Relaxed structures from a DFT study of interstitial O near the interface of orthorhombic Hf0.5Zr0.5O2(100) on amorphous SiO2

They can include metastable forms and reference structures, such as a clean host or a free molecule. Learned potentials proposed many of the starting structures, and made any amorphous part.

A periodic cell (Hf25O175Si37Zr25, charge -2), relaxed in r2SCAN:
262
Lattice="11.3069 0 0 0.0483 11.343 0 0 0 25.8547" pbc="T T T"
O 8.567 5.936 0
O 11.23 10.16 0.043
O 6.811 0.964 0.127
O 2.982 5.994 0.115
O 4.957 7.675 0.241
O 7.314 8.821 0.186
O 9.352 1.863 0.274
O 2.465 10.879 0.305
O 0.263 6.507 0.369
O 4.853 4.077 0.777
Zr 2.445 1.742 0.891
Zr 9.17 4.113 0.891
Hf 3.59 9.352 1.12
Hf 1.403 4.996 1.179
Zr 0.039 8.463 1.192
Zr 6.874 10.613 1.31
Hf 10.484 0.559 1.433
Hf 5.908 2.579 1.378
Hf 8.277 7.435 1.384
O 4.281 1.195 1.49
Zr 4.678 5.942 1.457
O 8.873 10.696 1.716
O 11.022 3.825 1.819
O 1.943 8.345 1.827
O 6.655 6.349 1.902
O 0.922 1.057 2.448
O 2.116 3.244 2.429
O 5.278 10.04 2.393
O 7.549 3.374 2.474
O 2.921 5.498 2.517
O 8.932 5.617 2.585
O 9.917 7.943 2.559
O 6.64 0.846 2.707
O 4.226 7.797 2.74
O 11.091 10.196 2.694
O 7.486 8.844 2.918
O 9.771 1.69 3.045
O 0.682 6.237 2.985
O 2.985 10.634 2.983
O 5.052 2.695 3.267
O 5.114 5.134 3.388
Zr 4.613 0.607 3.526
Zr 0.272 2.839 3.595
Zr 7.1 5.218 3.684
Zr 2.423 7.314 3.669
Zr 9.291 9.737 3.72
Hf 3.555 3.916 3.924
Hf 7.915 1.881 4.016
Hf 10.295 6.303 4.026
Hf 5.687 8.678 4.011
Hf 1.29 10.89 3.993
O 3.192 1.721 4.478
O 10.369 4.221 4.524
O 1.255 8.779 4.491
O 8.197 11.191 4.58
O 6.292 6.841 4.795
O 9.548 8.085 5.027
O 5.04 10.419 5.035
O 0.442 1.292 5.051
O 7.279 3.628 5.11
O 2.797 5.836 5.118
O 1.708 3.569 5.218
O 6.207 1.345 5.336
O 8.572 5.795 5.277
O 4.002 8.09 5.28
O 10.723 10.364 5.288
O 0.207 6.521 5.734
O 7.054 9.02 5.691
O 9.151 2.043 5.768
O 4.611 4.184 5.799
O 2.35 10.992 5.816
Zr 4.578 6.314 6.247
Zr 2.279 1.784 6.299
Zr 9.131 4.076 6.326
Zr 0.067 8.614 6.27
Zr 6.865 10.976 6.299
Hf 7.988 7.411 6.492
Hf 10.348 0.631 6.591
Hf 1.405 5.127 6.621
Hf 3.655 9.689 6.614
Hf 5.868 2.895 6.683
O 1.936 8.519 7.128
O 4.138 1.7 7.186
O 10.981 3.985 7.181
O 6.391 6.167 7.187
O 8.677 10.888 7.231
O 0.788 1.127 7.628
O 9.842 7.955 7.607
O 3.168 5.659 7.708
O 5.407 10.254 7.68
O 7.632 3.437 7.773
O 11.033 10.197 7.832
O 8.762 5.691 7.87
O 4.291 7.981 7.874
O 6.527 1.175 8.012
O 2.005 3.392 7.958
O 7.485 8.538 8.322
O 9.759 1.787 8.443
O 0.757 6.269 8.351
O 3.06 10.805 8.414
O 5.242 3.921 8.484
Zr 6.95 5.224 8.948
Zr 2.504 7.435 8.867
Zr 9.204 9.72 8.86
Zr 4.735 0.646 8.968
Zr 0.175 2.899 8.956
Hf 10.201 6.439 9.145
Hf 1.198 10.839 9.137
Hf 5.693 8.719 9.289
Hf 7.934 1.944 9.368
Hf 3.423 4.051 9.354
O 5.69 6.624 9.723
O 1.214 8.779 9.657
O 10.301 4.373 9.832
O 3.517 1.976 10.008
O 8.293 11.291 10.003
O 0.621 1.219 10.134
O 9.606 8.158 10.234
O 2.729 5.835 10.278
O 5.152 10.472 10.287
O 8.41 5.994 10.426
O 10.704 10.384 10.361
O 7.296 3.712 10.47
O 3.884 8.222 10.572
O 6.184 1.47 10.668
O 1.59 3.559 10.652
O 11.311 6.564 11.022
O 7.032 8.968 10.954
O 4.65 4.306 11.093
O 2.254 10.848 11.145
O 9.172 2.228 11.171
Zr 0.144 8.679 11.437
Zr 2.174 1.565 11.524
Zr 9.053 4.303 11.509
Zr 4.461 6.419 11.464
Hf 9.99 0.425 11.66
Zr 6.754 10.979 11.693
Hf 8.244 7.58 11.836
Hf 1.234 5.29 11.852
Hf 5.91 3.062 12.129
O 6.399 6.394 12.184
O 1.83 8.252 12.316
Hf 3.364 9.525 12.294
O 10.871 4.019 12.533
O 0.262 1.498 12.635
O 8.478 11.131 12.625
O 3.002 5.829 12.859
O 9.893 8.213 12.891
O 10.992 10.359 12.949
O 3.475 1.021 12.989
O 8.791 5.836 13.021
O 5.167 10.405 13.111
O 6.095 1.287 13.179
O 4.624 7.763 13.209
O 1.896 3.294 13.289
O 7.45 3.831 13.271
Si 0.282 2.893 13.419
O 7.301 8.32 13.547
O 4.542 3.445 13.623
Si 6.119 7.27 13.587
Si 4.794 0.521 13.799
O 0.785 5.881 13.791
Si 10.342 9.314 14.014
Si 7.816 5.182 14.162
O 2.714 9.888 14.181
Si 2.263 6.145 14.336
Si 3.159 3.532 14.402
O 6.502 6.062 14.649
O 0.301 8.755 14.839
O 11.045 2.722 14.886
O 9.21 9.634 15.133
O 2.869 4.907 15.2
O 2.526 7.463 15.214
Si 1.879 8.955 15.176
O 4.749 0.678 15.433
O 2.849 2.372 15.502
O 8.698 4.995 15.506
O 0.361 0.308 15.971
Si 11.07 1.785 16.195
Si 4.093 1.843 16.38
O 5.056 3.16 16.547
O 9.522 7.374 16.459
O 9.516 1.594 16.6
Si 9.221 8.967 16.621
Si 9.414 5.785 16.732
O 1.795 9.572 16.701
O 10.811 5.028 17.06
Si 0.554 10.511 17.142
O 0.551 2.64 17.322
O 7.499 3.088 17.333
O 7.793 9.169 17.42
O 10.455 9.704 17.398
Si 6.035 3.594 17.756
O 3.671 1.416 17.895
Si 8.704 2.18 17.862
Si 11.093 3.823 18.122
O 6.093 5.174 18.14
O 8.638 5.585 18.122
O 0.81 0.012 18.495
O 8.085 0.939 18.676
O 9.741 3.105 18.709
Si 7.083 8.931 18.889
Si 7.332 5.821 19.005
O 5.56 2.77 19.061
O 5.471 9.094 19.176
O 0.682 4.344 19.33
O 7.307 7.394 19.286
Si 4.249 1.873 19.361
O 1.266 6.93 19.664
O 7.812 9.957 19.904
Si 8.451 0.07 19.985
Si 0.326 10.975 19.975
O 0.571 9.399 20.067
O 10.075 11.265 20.104
O 4.716 0.562 20.154
O 3.283 2.688 20.391
O 7.46 5.062 20.416
Si 1.184 5.463 20.353
O 3.095 8.733 20.402
Si 1.554 8.25 20.57
Si 4.701 8.815 20.606
O 2.679 5.151 20.847
O 1.006 0.472 21.121
O 5.084 4.351 21.241
O 7.957 0.89 21.255
O 5.233 7.465 21.326
Si 3.554 3.941 21.43
Si 4.686 0.187 21.739
Si 6.592 4.62 21.707
O 0.228 5.52 21.655
O 5.065 9.959 21.698
O 1.075 7.945 22.084
O 7.238 3.262 22.263
O 3.253 0.444 22.367
Si 7.25 1.667 22.451
Si 1.678 0.674 22.57
O 5.749 1.074 22.57
O 6.529 5.791 22.821
Si 0.475 6.619 22.84
Si 5.488 7.04 22.88
O 3.28 3.737 23.01
O 1.345 2.15 23.14
O 4.106 6.685 23.602
O 1.208 10.902 23.632
O 10.414 6.772 23.661
O 6.174 8.24 23.732
O 8.134 1.396 23.772
O 1.646 6.216 23.848
Si 2.432 2.904 24.135
Si 2.865 6.951 24.655
O 3.293 1.772 24.878
O 2.654 8.472 25.132
O 10.377 4.629 25.238
Si 10.146 6.312 25.227
Si 1.131 11.011 25.235
Si 7.969 1.872 25.293
Si 5.893 8.68 25.252
O 1.839 3.604 25.51
O 5.231 10.103 25.636
O 7.421 3.346 25.66
O 0.601 1.147 25.75
O 9.774 7.925 25.826

A periodic cell (Hf25O175Si37Zr25), relaxed in r2SCAN:
262
Lattice="11.3069 0 0 0.0483 11.343 0 0 0 25.8547" pbc="T T T"
O 2.905 5.956 0.113
O 9.748 7.987 0.076
O 6.713 1.08 0.163
O 4.987 7.625 0.174
O 7.309 8.845 0.215
O 11.264 10.187 0.151
O 9.3 1.839 0.262
O 4.913 4.156 0.381
O 0.393 6.747 0.365
O 2.516 10.913 0.357
Hf 1.123 4.866 0.782
Zr 2.445 1.798 0.941
Zr 9.107 4.105 0.937
Hf 3.628 9.279 0.958
Hf 5.913 2.794 1.337
Zr 4.625 5.847 1.325
Zr 6.843 10.696 1.281
Hf 10.478 0.609 1.444
Hf 8.219 7.41 1.393
Zr 0.035 8.521 1.356
O 10.916 3.5 1.694
O 4.267 1.634 1.786
O 8.806 10.769 1.759
O 6.576 6.229 1.856
O 1.984 8.585 1.893
O 7.656 3.348 2.415
O 2.071 3.416 2.354
O 5.296 10.172 2.391
O 0.937 1.104 2.475
O 8.841 5.6 2.596
O 9.799 7.942 2.61
O 4.305 7.955 2.615
O 0.355 5.508 2.75
O 3.078 5.715 2.667
O 11.04 10.235 2.747
O 6.499 1.063 2.751
O 7.454 8.775 2.921
O 5.221 4.14 2.963
O 9.779 1.619 3.131
O 0.676 6.884 3.114
O 3.02 10.839 3.131
Zr 4.604 0.589 3.65
Zr 0.239 2.9 3.576
Zr 7.012 5.153 3.652
Zr 2.63 7.534 3.694
Zr 9.259 9.748 3.743
Hf 7.947 1.856 4.026
Hf 3.375 4.174 4.006
Hf 5.709 8.687 3.978
Hf 1.257 10.955 4.026
Hf 10.175 6.289 4.081
O 3.492 2.091 4.47
O 10.218 4.191 4.526
O 5.823 6.602 4.479
O 8.07 11.144 4.544
O 1.318 8.896 4.565
O 0.493 1.366 5.046
O 7.266 3.603 5.062
O 2.745 5.928 5.141
O 9.555 8.149 5.097
O 5.081 10.409 5.055
O 1.645 3.655 5.198
O 8.438 5.879 5.246
O 6.164 1.356 5.345
O 3.986 8.172 5.275
O 10.71 10.431 5.304
O 4.662 4.324 5.706
O 6.981 8.869 5.688
O 9.114 2.028 5.806
O 0.107 6.516 5.755
O 2.473 11.177 5.775
Zr 2.298 1.893 6.29
Zr 9.094 4.098 6.333
Zr 4.583 6.403 6.311
Zr 0.077 8.669 6.282
Zr 6.856 10.964 6.315
Hf 10.366 0.681 6.634
Hf 8.125 7.485 6.63
Hf 3.647 9.762 6.644
Hf 5.835 2.941 6.666
Hf 1.356 5.201 6.674
O 6.431 6.28 7.126
O 1.936 8.596 7.144
O 4.129 1.792 7.202
O 10.949 4.006 7.172
O 8.684 10.874 7.199
O 0.829 1.188 7.622
O 7.603 3.481 7.739
O 3.151 5.714 7.716
O 9.898 8.004 7.676
O 5.408 10.29 7.682
O 11.046 10.263 7.844
O 1.996 3.455 7.938
O 8.78 5.735 7.866
O 4.286 8.039 7.878
O 6.529 1.211 7.99
O 7.513 8.608 8.35
O 9.763 1.804 8.448
O 5.228 4.012 8.43
O 0.755 6.312 8.366
O 3.071 10.854 8.412
Zr 6.942 5.271 8.939
Zr 2.513 7.488 8.903
Zr 9.226 9.789 8.91
Zr 4.75 0.698 8.988
Zr 0.182 2.936 8.969
Hf 10.21 6.475 9.204
Hf 1.216 10.882 9.163
Hf 5.7 8.76 9.313
Hf 7.93 1.979 9.371
Hf 3.42 4.1 9.368
O 5.692 6.662 9.702
O 1.206 8.82 9.662
O 10.305 4.404 9.837
O 3.522 2.023 10.004
O 8.277 11.326 9.989
O 0.629 1.266 10.135
O 2.728 5.881 10.285
O 9.608 8.209 10.261
O 5.155 10.518 10.281
O 7.301 3.754 10.432
O 8.411 6.031 10.425
O 10.713 10.437 10.383
O 6.182 1.511 10.646
O 1.598 3.601 10.642
O 3.897 8.261 10.566
O 11.314 6.598 11.039
O 7.022 8.997 10.965
O 4.662 4.348 11.068
O 2.249 10.882 11.145
O 9.159 2.254 11.172
Zr 2.181 1.602 11.537
Zr 9.047 4.33 11.518
Zr 4.46 6.458 11.478
Zr 0.15 8.722 11.467
Hf 10.003 0.464 11.696
Zr 6.757 11.011 11.7
Hf 1.236 5.319 11.877
Hf 8.248 7.612 11.862
Hf 5.909 3.095 12.129
O 6.396 6.424 12.18
O 1.848 8.272 12.304
Hf 3.366 9.566 12.323
O 10.871 4.039 12.541
O 0.273 1.527 12.639
O 8.481 11.15 12.621
O 3.015 5.846 12.865
O 9.909 8.23 12.904
O 3.486 1.015 12.975
O 8.791 5.859 13.019
O 10.995 10.379 12.97
O 5.19 10.422 13.108
O 6.099 1.312 13.156
O 7.457 3.857 13.249
O 4.629 7.793 13.212
O 1.904 3.315 13.283
Si 0.288 2.918 13.438
O 4.54 3.456 13.6
Si 6.121 7.29 13.597
O 7.305 8.339 13.557
Si 4.809 0.537 13.796
O 0.804 5.894 13.807
Si 10.359 9.322 14.04
Si 7.825 5.197 14.168
O 2.724 9.904 14.193
Si 3.167 3.539 14.406
Si 2.285 6.155 14.354
O 6.508 6.073 14.646
O 0.331 8.755 14.836
O 11.066 2.72 14.902
O 2.89 4.911 15.206
O 2.56 7.474 15.217
Si 1.902 8.96 15.197
O 9.223 9.622 15.15
O 4.767 0.684 15.421
O 2.857 2.364 15.483
O 8.717 4.987 15.495
O 0.387 0.292 15.981
Si 11.087 1.765 16.206
Si 4.094 1.834 16.376
O 9.562 7.349 16.453
O 9.529 1.562 16.589
O 5.045 3.155 16.558
Si 9.245 8.937 16.634
Si 9.441 5.762 16.732
O 1.819 9.564 16.718
O 10.83 4.994 17.07
Si 0.572 10.498 17.157
O 0.561 2.611 17.34
O 7.5 3.039 17.309
O 7.815 9.116 17.425
O 10.477 9.682 17.403
Si 8.706 2.138 17.849
Si 6.047 3.548 17.765
O 3.665 1.373 17.873
Si 11.088 3.786 18.138
O 8.65 5.554 18.109
O 6.11 5.12 18.175
O 0.869 11.327 18.519
O 8.1 0.894 18.668
O 9.73 3.069 18.704
Si 7.097 8.875 18.885
O 5.585 2.679 19.05
Si 7.36 5.777 19.016
O 5.477 9.004 19.14
Si 4.261 1.796 19.338
O 7.342 7.348 19.313
O 0.649 4.287 19.376
O 1.311 6.847 19.692
O 7.788 9.923 19.903
Si 8.454 0.021 19.976
O 0.573 9.31 20.023
Si 0.321 10.889 19.976
O 4.69 0.467 20.124
O 10.074 11.183 20.108
O 3.312 2.619 20.378
O 7.513 5.014 20.425
Si 1.156 5.397 20.399
O 3.112 8.692 20.393
Si 1.579 8.194 20.555
Si 4.722 8.735 20.573
O 2.612 5.039 20.968
O 5.093 4.362 21.147
O 0.997 0.334 21.164
O 7.981 0.849 21.254
O 5.224 7.38 21.31
Si 3.599 3.864 21.407
Si 4.703 0.079 21.702
Si 6.593 4.574 21.676
O 0.162 5.53 21.677
O 5.136 9.867 21.662
O 1.113 7.928 22.091
O 7.194 3.205 22.256
O 3.277 0.255 22.383
Si 7.225 1.611 22.422
O 5.736 1 22.533
Si 1.714 0.528 22.58
O 6.521 5.718 22.822
Si 0.464 6.629 22.837
Si 5.496 6.975 22.86
O 3.464 3.585 23.001
O 1.476 2.029 23.129
O 4.108 6.639 23.599
O 10.436 6.828 23.715
O 6.214 8.174 23.706
O 1.224 10.831 23.711
O 8.072 1.351 23.78
O 1.624 6.175 23.856
Si 2.6 2.746 24.085
Si 2.864 6.904 24.627
O 3.411 1.686 24.971
O 2.714 8.438 25.116
Si 5.938 8.653 25.207
Si 7.924 1.881 25.273
Si 10.227 6.467 25.301
Si 1.158 11.023 25.302
O 1.898 3.497 25.384
O 10.687 4.794 25.472
O 7.465 3.401 25.614
O 5.269 10.087 25.573
O 0.611 1.164 25.779
O 8.671 5.911 25.831

A periodic cell (Hf25O175Si37Zr25, charge -2), relaxed in r2SCAN:
262
Lattice="11.3069 0 0 0.0483 11.343 0 0 0 25.8547" pbc="T T T"
O 3.086 5.923 0.014
O 8.765 5.911 0.019
O 5.118 7.602 0.144
O 6.647 1.083 0.155
O 9.865 7.947 0.19
O 7.417 8.86 0.186
O 0.101 10.093 0.25
O 5.252 4.21 0.327
O 2.65 10.873 0.316
O 0.586 6.789 0.354
Hf 1.369 4.966 0.922
Hf 3.732 9.225 0.915
Zr 2.467 1.734 0.958
Zr 9.298 4.193 1.125
Hf 6.046 2.765 1.346
Zr 4.717 5.824 1.34
Zr 6.883 10.694 1.293
Hf 10.458 0.511 1.41
Hf 8.245 7.423 1.425
O 10.509 2.634 1.457
Zr 0.1 8.44 1.525
O 4.324 1.729 1.811
O 6.601 6.264 1.912
O 2.089 8.668 1.897
O 8.797 10.645 1.896
O 2.008 3.334 2.322
O 5.268 10.148 2.333
O 11.19 4.808 2.449
O 0.966 1.037 2.484
O 7.685 3.344 2.527
O 2.929 5.632 2.504
O 4.324 7.841 2.611
O 8.788 5.638 2.66
O 9.75 7.921 2.694
O 6.549 1.017 2.756
O 11.076 10.173 2.817
O 7.413 8.764 2.941
O 5.193 4.221 2.951
O 0.667 7.054 3.135
O 3.039 10.939 3.18
O 9.739 1.354 3.317
Zr 0.092 2.829 3.379
Zr 4.614 0.614 3.651
Zr 7.033 5.167 3.71
Zr 2.536 7.543 3.659
Zr 9.259 9.757 3.781
Hf 10.371 6.152 3.93
Hf 3.344 4.164 3.98
Hf 5.685 8.668 3.971
Hf 7.948 1.82 4.096
Hf 1.254 11.01 4.059
O 3.518 2.131 4.485
O 5.84 6.606 4.524
O 10.177 4.08 4.568
O 8.008 11.1 4.616
O 1.459 9.008 4.697
O 5.076 10.402 5.037
O 0.491 1.421 5.063
O 7.242 3.617 5.128
O 2.779 5.927 5.075
O 1.656 3.692 5.211
O 9.573 8.189 5.165
O 8.497 5.88 5.251
O 3.978 8.165 5.283
O 10.723 10.462 5.33
O 6.139 1.356 5.369
O 4.648 4.328 5.708
O 0.135 6.509 5.734
O 6.947 8.842 5.72
O 2.495 11.251 5.816
O 9.055 2.022 5.897
Zr 2.276 1.946 6.275
Zr 9.086 4.12 6.34
Zr 4.588 6.408 6.288
Zr 0.065 8.68 6.256
Zr 6.837 10.939 6.328
Hf 10.37 0.705 6.631
Hf 8.163 7.478 6.592
Hf 3.602 9.754 6.605
Hf 5.823 2.956 6.673
Hf 1.359 5.203 6.655
O 6.434 6.276 7.137
O 4.113 1.831 7.231
O 10.949 4.025 7.197
O 1.922 8.596 7.195
O 8.677 10.887 7.229
O 0.819 1.214 7.64
O 3.137 5.728 7.704
O 9.907 8.014 7.712
O 5.356 10.293 7.671
O 7.591 3.494 7.784
O 11.047 10.273 7.847
O 8.782 5.75 7.88
O 4.279 8.04 7.893
O 6.514 1.209 8.014
O 1.992 3.469 7.955
O 5.218 4.044 8.445
O 0.751 6.315 8.384
O 7.508 8.633 8.364
O 3.054 10.858 8.432
O 9.761 1.815 8.494
Zr 6.938 5.296 8.928
Zr 2.502 7.499 8.894
Zr 9.222 9.801 8.899
Zr 4.717 0.703 8.965
Zr 0.173 2.954 8.969
Hf 10.209 6.497 9.204
Hf 1.204 10.897 9.157
Hf 5.693 8.775 9.295
Hf 7.913 1.997 9.369
Hf 3.413 4.119 9.356
O 5.682 6.682 9.722
O 1.206 8.835 9.692
O 10.291 4.423 9.851
O 8.232 0.001 10.025
O 3.52 2.044 10.02
O 0.629 1.276 10.147
O 2.728 5.892 10.294
O 9.599 8.227 10.286
O 5.17 10.533 10.27
O 8.397 6.056 10.431
O 10.706 10.454 10.386
O 7.283 3.775 10.451
O 1.579 3.622 10.644
O 3.885 8.282 10.601
O 6.175 1.529 10.666
O 11.311 6.621 11.049
O 7.004 9.009 10.992
O 4.648 4.363 11.084
O 9.14 2.279 11.194
O 2.253 10.897 11.167
Zr 2.172 1.622 11.526
Zr 9.037 4.351 11.509
Zr 4.462 6.474 11.48
Zr 0.137 8.744 11.463
Hf 9.973 0.485 11.684
Zr 6.748 11.027 11.695
Hf 1.234 5.34 11.868
Hf 8.238 7.633 11.861
Hf 5.905 3.109 12.114
O 6.393 6.435 12.2
Hf 3.344 9.57 12.329
O 1.819 8.297 12.351
O 10.86 4.072 12.541
O 0.255 1.552 12.643
O 8.47 11.167 12.64
O 2.998 5.885 12.871
O 9.899 8.252 12.918
O 3.467 1.061 12.988
O 8.786 5.88 13.019
O 10.99 10.41 12.967
O 5.16 10.443 13.106
O 6.083 1.331 13.175
O 4.623 7.797 13.246
O 1.901 3.36 13.254
O 7.449 3.867 13.255
Si 0.288 2.951 13.418
O 4.544 3.497 13.609
Si 6.119 7.3 13.613
O 7.302 8.349 13.583
Si 4.786 0.557 13.79
O 0.785 5.921 13.811
Si 10.347 9.36 14.029
Si 7.821 5.208 14.155
O 2.715 9.931 14.226
Si 3.158 3.587 14.379
Si 2.262 6.195 14.354
O 6.515 6.083 14.666
O 11.116 2.78 14.903
O 0.302 8.808 14.865
O 9.205 9.674 15.133
O 2.877 4.948 15.201
O 2.516 7.504 15.248
Si 1.876 9 15.221
O 4.717 0.691 15.423
O 2.819 2.407 15.447
O 8.735 4.987 15.471
O 0.372 0.333 16.003
Si 11.102 1.822 16.195
Si 4.036 1.857 16.344
O 9.529 7.38 16.437
O 9.531 1.654 16.536
O 5.025 3.146 16.536
Si 9.21 8.973 16.6
Si 9.432 5.788 16.699
O 1.774 9.604 16.754
O 10.825 5.045 17.079
Si 0.52 10.537 17.182
O 0.562 2.659 17.348
O 7.468 3.022 17.339
O 7.758 9.158 17.35
O 10.423 9.714 17.406
O 3.548 1.445 17.837
Si 8.717 2.154 17.829
Si 6.006 3.523 17.759
O 8.607 5.551 18.048
Si 11.078 3.83 18.14
O 6.054 5.102 18.136
O 0.703 0.045 18.549
O 8.189 0.849 18.6
O 9.721 3.098 18.695
Si 7.045 8.897 18.805
Si 7.311 5.787 18.937
O 5.522 2.649 19.036
O 5.434 9.046 19.084
O 7.278 7.361 19.186
Si 4.154 1.819 19.308
O 0.631 4.332 19.382
O 1.298 6.889 19.705
O 7.762 9.904 19.84
Si 8.42 0.002 19.953
O 4.475 0.426 20.028
O 0.622 9.362 20.027
Si 0.275 10.924 20.028
O 10.017 11.129 20.228
O 3.276 2.663 20.388
O 7.486 5.054 20.35
Si 1.151 5.436 20.409
O 3.131 8.683 20.441
Si 1.584 8.223 20.586
Si 4.743 8.781 20.555
O 2.617 5.082 20.95
O 7.812 0.861 21.142
O 0.926 0.396 21.209
O 5.079 4.399 21.156
O 5.331 7.45 21.262
Si 3.583 3.901 21.429
Si 4.596 0.116 21.621
Si 6.599 4.618 21.623
O 5.172 9.942 21.607
O 0.168 5.555 21.691
O 1.078 7.96 22.105
O 7.227 3.252 22.153
O 5.552 1.198 22.329
Si 7.095 1.666 22.314
O 3.204 0.181 22.367
Si 1.663 0.523 22.635
O 6.605 5.763 22.76
Si 5.594 7.027 22.813
Si 0.502 6.633 22.871
O 3.419 3.625 23.012
O 1.48 2.028 23.186
O 4.198 6.662 23.503
O 7.833 1.316 23.671
O 6.314 8.208 23.665
O 1.212 10.782 23.731
O 1.734 6.172 23.787
O 10.512 6.779 23.798
Si 2.604 2.767 24.137
Si 2.974 6.894 24.56
O 3.463 1.713 24.972
O 2.837 8.415 25.055
Si 8.009 1.615 25.227
Si 6.051 8.653 25.186
Si 1.233 10.94 25.34
Si 10.356 6.447 25.405
O 1.948 3.516 25.461
O 5.356 10.071 25.531
O 9.255 0.781 25.689
O 10.839 4.798 25.656
O 0.717 1.091 25.772
O 7.955 3.145 25.766
